ωB97M-V//r2SCAN+rVV10 with a CCSD(T) cluster correction predicts that the reaction O-SiH(NMe2)2* + OH → O-Si(NMe2)2(OH)* + H (ligand's substitution by a radical; following O-H* + SiH(NMe2)3 → O-SiH(NMe2)2* + HNMe2; the grafted Si is bonded to one O of the surface) on α-cristobalite SiO2(101) with 4.9 single silanols per nm² (1.63 nm² cell) (remark: not checked against measurements; a higher saddle may lie on the way; depends on whether the radical takes a hydrogen bond) has a TS energy vs. separated reactants of -1.47 eV, an energy barrier of the reverse surface reaction, from adsorbed products of 0.16 eV and an effective energy barrier including the desorption step (largest climb from any state to any later state) of 0.00 eV.